Calculated properties

crystal & symmetry & functional & energy of formation [eV/atom] \\
\hline
In$_{2}$Ga$_{2}$STe$_{3}$ & No. 156 & r²SCAN+D3(BJ) & -0.48 \\
SrCu$_{2}$GeS$_{4}$ & No. 121 & HSE06 hybrid DFT & -0.90 \\